First-principles data

We ran r2SCAN+rVV10 shifted to the HSE06 gap on RbAcSe₂ (R-3m) and found that its RI at 589 nm (polarization ⊥ c) is 2.30 and its refractive index at 589 nm for light polarized along c is 2.18.

When MgRu2Al3 (P4/mmm) is calculated with DFT-r2SCAN, the average partial charge on magnesium by Bader partitioning is 1.52 e, the average partial charge on ruthenium by Bader partitioning is -2.72 e and the average partial charge on aluminum by Bader partitioning is 1.30 e.

We ran r2SCAN+rVV10 on Ba₂AuZn (R3m) and found that its electronic density of states N(EF) with SO coupling is 0.92 per eV per atom.

We ran DFT-r2SCAN on Ba₂MgAg₇ (P-4m2) and found that its interband contribution to ε2 at 0.5 eV is 40, its interband contribution to ε2 at 0.75 eV is 42, its interband contribution to ε2 at 1 eV is 36, its interband contribution to ε2 at 1.25 eV is 28, its interband contribution to ε2 at 1.5 eV is 19 and its interband contribution to ε2 at 2 eV is 10.

We ran r2SCAN + SOC on Ca₄N₂Se (Cmcm) and found that its VB spin splitting is 0.00 meV, its VB spin-splitting coefficient α is 0.00 eV Å, its conduction band spin-splitting energy is 0.00 meV and its spin-splitting strength α in the conduction band is 0.00 eV Å.

When YSc₂Ir (Pnma) is calculated with DFT-r2SCAN, the free-carrier plasma frequency is 1.76 eV, the RMS Fermi velocity is 1.79 ×10⁵ m/s, the bulk resistivity × electron mean free path is 32.1 ×10⁻¹⁶ Ω m², the ωp,min is 1.71 eV, the maximum plasma frequency is 1.79 eV and the product of bulk resistivity and mean free path (ρ0λ) along the optimal axis is 31.7 ×10⁻¹⁶ Ω m².

We ran r2SCAN+rVV10 on Rb₃Ac₂ScS₆ (C2/m) and found that its average partial charge on rubidium by Bader partitioning is 0.80 e, its average partial charge on scandium by Bader partitioning is 1.92 e, its average partial charge on actinium by Bader partitioning is 2.05 e and its average partial charge on sulfur by Bader partitioning is -1.40 e.

When Fr₂PbF₈ (C2/m) is calculated with r2SCAN + SOC, the SOC-corrected r2SCAN band gap is 2.95 eV.

When Au₈Al₂Ge (C2/m) is calculated with DFT-r2SCAN (remark: metallic, and in good metals electrons carry most of the heat), the B/G ratio is 7.12, the longitudinal acoustic velocity is 3.07 km/s, the transverse sound velocity is 1.06 km/s, the average sound velocity is 1.20 km/s, the Debye temp. is 138 K and the minimum lattice contribution to the thermal conductivity is 0.43 W/m-K.

We ran DFT-HSE06 on Ba₂Ag₃BiSb₄ (P-4m2) and found that its calculated energy gap is 0.00 eV.

When Ti₂Ni₂IrCuAl₂ (P-4m2) is calculated with DFT-r2SCAN, the average partial charge on titanium by Bader partitioning is 1.45 e, the average partial charge on nickel by Bader partitioning is -1.13 e, the average partial charge on iridium by Bader partitioning is -2.68 e, the average partial charge on copper by Bader partitioning is -1.33 e and the average partial charge on aluminum by Bader partitioning is 1.69 e.

When CaLa₂Ru (P2₁/m) is calculated with DFT-r2SCAN, the mean Ca Bader volume is 40.8 Å³, the mean La Bader volume is 34.3 Å³ and the mean Ru Bader volume is 27.4 Å³.

When C10H11Cl2NO2 (Pc) is calculated with r2SCAN+rVV10, the average partial charge on carbon by Bader partitioning is 0.04 e, the average partial charge on hydrogen by Bader partitioning is 0.07 e, the average partial charge on oxygen by Bader partitioning is -0.48 e, the average partial charge on nitrogen by Bader partitioning is 0.38 e and the average partial charge on chlorine by Bader partitioning is -0.30 e.

When BaMgAuAl2 (Imm2) is calculated with DFT-r2SCAN, the width of the photon-energy range with hyperbolic dispersion is 0.00 eV and the mean imaginary dielectric constant ε₂ due to interband transitions at wavelengths of 800 to 2500 nm is 30.

We ran r2SCAN+rVV10 shifted to the HSE06 gap on ZrSnTe₃ (Pnma) and found that its calculated absorption onset energy minus bandgap is 0.05 eV, its photon energy at which the direct absorption coefficient reaches 10 μm⁻¹ is 1.18 eV, its linear absorption coefficient (direct transitions, 589 nm) is 36 per μm and its ideal solar cell efficiency η (thickness L = 0.5 μm, direct absorption) is 19.0 %.

We ran DFT-r2SCAN on YbTaF₇ (P2₁/m) and found that its V/N is 12.1 Å^3/atom.

We ran DFT-r2SCAN on CaY₂ScAs₄ (P2/m) and found that its second-order elastic constant C46 is 18.9 GPa.

When CaAg₄Sn₁₂ (Im-3) is calculated with DFT-r2SCAN, the V/N is 26.6 Å^3/atom.

We ran DFT-r2SCAN on La₅IrAu₂ (Pbam) and found that its occupation n_5d per Au atom is 9.5 and its occupied Au 5d band centre relative to EF is -4.94 eV.

We ran DFT-r2SCAN on TaNbNiRh (P4mm) and found that its Ta 5d partial density of states at the Fermi level per eV per Ta atom is 0.40, its Nb 4d partial density of states at the Fermi level per eV per Nb atom is 0.49, its Ni 3d partial density of states at the Fermi level per eV per Ni atom is 0.34 and its Rh 4d partial density of states at the Fermi level per eV per Rh atom is 0.47.

We ran DFT-r2SCAN on Ti4CSb2 (Pbam) and found that its calculated energy gap is 0.00 eV.

When YMnRuSi₂ (I-4m2) is calculated with DFT-r2SCAN, the magnetisation μ0M is 0.40 T and the Fermi-level spin polarization is 36 %.

When BiSn₄S₇ (Cm) is calculated with r2SCAN+rVV10, the second-order elastic constant C11 is 50.1 GPa, the second-order elastic constant C12 is 36.1 GPa, the second-order elastic constant C13 is 25.0 GPa, the second-order elastic constant C22 is 72.0 GPa, the second-order elastic constant C23 is 33.7 GPa and the second-order elastic constant C33 is 46.5 GPa.

When Hf₃Cu₄Ga₄ (Immm) is calculated with DFT-r2SCAN, the L* value is 76, the color coordinate a* is -1, the CIE b* is 3 and the C* (CIELAB color) is 3.